Calculated properties

crystal & space group & case & functional & remark & result \\
\hline
monoclinic Ti2ZnO & P21/m & neutral N(i) center, 32 atoms per supercell & HSE06 & - & electronic DOS in a window of about ±0.4 eV centered on the Fermi energy 0.431 states/eV per atom \\
tetragonal BaNb7O9 & P4/mmm & - & r²SCAN+rVV10 & - & electronic DOS in a window of about ±0.4 eV centered on the Fermi energy 0.248 states/eV per atom \\
orthorhombic Sr2Cu3O5 & Cmmm & Lu(Sr) center, site fraction 1/8 & r²SCAN+SOC & - & electronic DOS in a window of about ±0.4 eV centered on the Fermi energy 0.250 states/eV per atom \\
orthorhombic Hf4NbMoC6 & Amm2 & - & HISS+SOC & - & electronic DOS in a window of about ±0.4 eV centered on the Fermi energy 0.348 states/eV per atom \\
hexagonal Y2Co12P7 & P-6 & As(P) center (site 1 of 3), site fraction 1/14 & LDA & doubtful: the cells may differ in a second way, such as a distortion that only some of them made, so their differences needn't come from the stated change & electronic DOS in a window of about ±0.4 eV centered on the Fermi energy 0.766 states/eV per atom; near-EF spin polarization -6.58 %; cell spin magnetic moment 8.185 μ_B; largest local magnetic moment (spin contribution) 0.614 μ_B \\
monoclinic Zr4Pd3PtGe4 & Pm & - & WC & - & electronic DOS in a window of about ±0.4 eV centered on the Fermi energy 0.312 states/eV per atom \\
tetragonal Ti2SiAs3 & P-4m2 & neutral Va(As) center (8-fold site), 48 atoms per supercell & optB88-vdW & - & electronic DOS in a window of about ±0.4 eV centered on the Fermi energy 0.372 states/eV per atom \\
TiPd2 & I4/mmm & Sn substituting for Ti, 1 in 9 & HLE17 & - & electronic DOS in a window of about ±0.4 eV centered on the Fermi energy 0.673 states/eV per atom \\
orthorhombic Sc4S3 & Cmmm & Te(S) center (site 1 of 2), site fraction 1/12 & PBEsol & - & electronic DOS in a window of about ±0.4 eV centered on the Fermi energy 0.553 states/eV per atom \\
orthorhombic SrIr2B2 & Fddd & neutral Va(Sr) center, 30 atoms per supercell & r²SCAN & - & electronic DOS in a window of about ±0.4 eV centered on the Fermi energy 0.194 states/eV per atom \\
rhombohedral Zr4P3S & R-3m & neutral Va(P) center (site 2 of 2), 32 atoms per supercell & r²SCAN+SOC & - & electronic DOS in a window of about ±0.4 eV centered on the Fermi energy 0.501 states/eV per atom \\
gamma TiAl & - & Mg(Al) center, with 12.5% magnesium & r²SCAN & - & electronic DOS in a window of about ±0.4 eV centered on the Fermi energy 0.871 states/eV per atom \\